| crystal | space group | system | theory | result |
|---|---|---|---|---|
| Sc2CrIr5B2 | P4/mbm | V substituting for Cr, 1 in 4 | PBEsol+DMFT | largest lasting moment of a d shell in the paramagnet 3.295 μB; largest instantaneous moment of a d shell 3.554 μB |
| Sc2ZrN3 | P-3m1, no. 164 | Ti on the Zr site (TiZr), site fraction 1/4 | PBEsol+DMFT | largest lasting moment of a d shell in the paramagnet 0.089 μB; largest instantaneous moment of a d shell 1.370 μB |
| Co2Sb3 | R-3c, no. 167 | - | PBEsol+DMFT | largest lasting moment of a d shell in the paramagnet 0.133 μB; largest instantaneous moment of a d shell 1.349 μB; mass enhancement of the quasiparticles 1.272 |
| Ir3Co | - | (100) thin film, thickness ~8 Å, Fe replacing the outermost Co atoms | PBEsol+DMFT | largest lasting moment of a d shell in the paramagnet 2.552 μB; largest instantaneous moment of a d shell 2.790 μB |
| (11-20)-oriented LaMnSbO6 surface | P312, no. 149 | film thickness 10.2 Å | PBEsol+DMFT | largest lasting moment of a d shell in the paramagnet 2.966 μB; largest instantaneous moment of a d shell 3.155 μB |
| (11-20)-oriented LaCrAs2 surface | R-3m, no. 166 | film thickness 4.0 Å | PBEsol+DMFT | largest lasting moment of a d shell in the paramagnet 3.498 μB; largest instantaneous moment of a d shell 3.731 μB |
| NiSn4Sb5 | Fmmm, no. 69 | - | PBEsol+DMFT | largest lasting moment of a d shell in the paramagnet 0.102 μB; largest instantaneous moment of a d shell 0.987 μB; mass enhancement of the quasiparticles 1.118 |
| Co2V2O7 | C2/m | - | PBEsol+DMFT | largest lasting moment of a d shell in the paramagnet 2.888 μB; largest instantaneous moment of a d shell 2.914 μB |
| RhNi4Cu4 | I4/mmm, no. 139 | - | PBEsol+DMFT | largest lasting moment of a d shell in the paramagnet 0.286 μB; largest instantaneous moment of a d shell 1.172 μB; mass enhancement of the quasiparticles 1.871 |
| (001)-oriented CoPt surface | P4/nmm, no. 129 | film thickness 7.2 Å | PBEsol+DMFT | largest lasting moment of a d shell in the paramagnet 1.249 μB; largest instantaneous moment of a d shell 1.785 μB; mass enhancement of the quasiparticles 2.966 |
| Ta2Nb4C3 | Cm, no. 8 | - | PBEsol+DMFT | largest lasting moment of a d shell in the paramagnet 0.041 μB; largest instantaneous moment of a d shell 1.682 μB |
| MnFe4Ge3 | Im-3m, no. 229 | - | PBEsol+DMFT | largest lasting moment of a d shell in the paramagnet 2.880 μB; largest instantaneous moment of a d shell 3.167 μB |
| TaCo2 | Fd-3m | Li substituting for Ta, 1 in 8 | PBEsol+DMFT | largest lasting moment of a d shell in the paramagnet 0.252 μB; largest instantaneous moment of a d shell 1.477 μB |
| (100)-oriented Fe2Pd3Ni surface | C2/m, no. 12 | film thickness 7.9 Å | PBEsol+DMFT | largest lasting moment of a d shell in the paramagnet 2.957 μB; largest instantaneous moment of a d shell 3.044 μB |
| CoNiCu | P4/nmm | (100) surface, 3.7 Å film | PBEsol+DMFT | largest lasting moment of a d shell in the paramagnet 1.388 μB; largest instantaneous moment of a d shell 1.797 μB; mass enhancement of the quasiparticles 3.335 |
| CaCo2SiP | I4mm, no. 107 | - | PBEsol+DMFT | largest lasting moment of a d shell in the paramagnet 0.161 μB; largest instantaneous moment of a d shell 1.361 μB |
| MnGaGe | P4/nmm, no. 129 | Zn on the Ga site (ZnGa), site fraction 1/8 | PBEsol+DMFT | largest lasting moment of a d shell in the paramagnet 2.463 μB; largest instantaneous moment of a d shell 2.933 μB |
| Fe2TlSnO6 | R3 | Mn substituting for Fe (site 2 of 2), 1 in 8 | PBEsol+DMFT | largest lasting moment of a d shell in the paramagnet 4.800 μB; largest instantaneous moment of a d shell 4.819 μB |
| trivanadium tetrasulfide | P6_3/m, no. 176 | B on the S site (B_S) (6-fold site), site fraction 1/16 | PBEsol+DMFT | largest lasting moment of a d shell in the paramagnet 0.711 μB; largest instantaneous moment of a d shell 1.985 μB |
| TiAl3 | I4/mmm | Fe substituting for Al (site 2 of 5), 4.17% Fe | PBEsol+DMFT | largest lasting moment of a d shell in the paramagnet 1.305 μB; largest instantaneous moment of a d shell 2.115 μB |
| Mg5MnS6 | C2/m | neutral F interstitial, 36-atom cell | PBEsol+DMFT | largest lasting moment of a d shell in the paramagnet 4.801 μB; largest instantaneous moment of a d shell 4.821 μB |
| MnFeIrAl | R3m, no. 160 | Zn on the Fe site (ZnFe), site fraction 1/8 | PBEsol+DMFT | largest lasting moment of a d shell in the paramagnet 3.131 μB; largest instantaneous moment of a d shell 3.380 μB |
| Co8Cu | I4/mmm, no. 139 | neutral Co vacancy (VCo) (next to 10 Co and 2 Cu), 27 atoms per supercell | PBEsol+DMFT | largest lasting moment of a d shell in the paramagnet 1.194 μB; largest instantaneous moment of a d shell 1.730 μB |
| 211 MAX phase chromium aluminum carbide | - | - | PBEsol+DMFT | largest lasting moment of a d shell in the paramagnet 0.355 μB; largest instantaneous moment of a d shell 1.930 μB |